Simulation summary

At the RPBE//rev-vdW-DF2 level, Ni(CH3C(O)CHC(CH2)O) adsorbed on Ni/Si-terminated NiSi(010) (axes b < a < c) (remark: the same calculation in rev-vdW-DF2 missed its lab check) shows a ΔE_f [Ni(s), CH4(g), H2O(g), H2(g) reference] of 5.67 eV. At the rev-vdW-DF2//r2SCAN+rVV10 level, the reaction O-Sn(NMe2)3* + H → O-Sn(NMe2)2(NMeCH2)* + H2 (hydrogen abstraction by a radical; following O-H* + Sn(NMe2)4 → O-Sn(NMe2)3* + HNMe2; the grafted Sn is bonded to one O of the surface) on α-cristobalite SiO2(101) with 4.9 single silanols per nm² (1.63 nm² cell) (remark: not checked against measurements; no saddle was found) shows an overall reaction barrier, maximum energy rise from any state to a subsequent state, including product desorption of 0.03 eV.